Simulation summary

formula & space group & system & theory & remark & result \\
\hline
TiVCl$_{6}$ & C2/m & nickel-for-vanadium substitution, 1 in every 4 substituted & rVV10 & - & net spin moment of the cell 1 μB; largest spin moment on one atom 2.079 μB \\
spinel GeCu2O4 & I41/amd & Se substituting for Cu, 1 in 8 & DFT-HSE06 & not the ground state; doubtful: two programs disagree under PBEsol & net spin moment of the cell 7 μB \\